Simulation summary

- C$_{17}$H$_{15}$N$_{5}$O$_{2}$ (P1): r²SCAN+rVV10 occupation n_2p per C atom 2.7, C 2p-band center vs. VBM (occupied states) -5.56 eV, occupation n_1s per H atom 0.6, H 1s-band center vs. VBM (occupied states) -6.56 eV, occupation n_2p per O atom 4.3, O 2p-band center vs. VBM (occupied states) -4.71 eV
- Ba$_{8}$P$_{3}$NCl$_{4}$ (R-3m): r²SCAN+rVV10 ΔH$_{f}$ -1.88 eV atom⁻¹